NaNbO3 (Pna21) by r2SCAN → calculated band gap 2.92 eV; vs experimental value: NaNbO3 (orthorhombic perovskite, Pbcm): band gap 3.45 eV